Calculated properties

[r2SCAN+U] V₂TlF₆ in C2/m, #12: ΔHf = -2.89 eV/atom
[r2SCAN meta-GGA] V₂Co₃O₉ in P1̄, #2: theoretical electronic band gap = 0.51 eV